At the harmonic transition-state theory on optB88-vdW//rev-vdW-DF2 level, HCOOH(ads) → CHOH(ads) + O(ads) on Ru(0001) at a CO precoverage of 5.9 nm⁻² (A = 1.02 nm²) (remark: the same calculation in rev-vdW-DF2 missed its lab check on clean surfaces' barriers; any barrier to entering the layer is left out) shows a log10 of the reactive uptake coefficient at 300 °C, excluding site blocking by the layer of -4.6.
According to harmonic transition-state theory on optB88-vdW//rev-vdW-DF2, *MoO2Br2 → *MoOBr2 + *O on Mo(110) predosed with oxygen to 6.2 atoms nm⁻² (A = 1.12 nm²) (remark: the same calculation in rev-vdW-DF2 missed its lab check on clean surfaces' barriers; the layer rearranges into a higher form than its reference, and a lower one may exist; may be too fast, as any rise to the separated fragments isn't counted) has a log10 of the reactive uptake coefficient at 300 °C, excluding site blocking by the layer of 0.0.
According to harmonic transition-state theory on optB88-vdW//rev-vdW-DF2, the reaction Rh(acac)3* → Rh(CH3C(O)CHC(CH2)O)(acac)2* + H* on Rh(111) precovered with 1.3 acac per nm² (1.57 nm² cell, acac: acetylacetonate) (remark: the same calculation in rev-vdW-DF2 missed its lab check on clean surfaces' barriers; any barrier to entering the layer is left out; may be too fast, as any rise to the separated fragments isn't counted) has a log10 of the reactive uptake coefficient at 300 °C, excluding site blocking by the layer of 0.0.